First-principles data

At the r2SCAN meta-GGA level, Sr incorporated on the Hf sublattice next to an O vacancy in monoclinic HfO$_2$ (P2$_1$/c) (minimum-energy configuration at every charge state) (remark: the supercell may bias an open shell's anisotropy; not checked against measurements) shows a dE_f/dε_∥ ((001) biaxial strain, tension positive, charge state -1, E$_F$ = E$_{VBM}$) of -188 meV/% and a ∂E$_{form}$/∂ε for [100] uniaxial loading with free lateral relaxation, tensile strain positive, charge -1, Fermi energy at the VBM of -76 meV/%.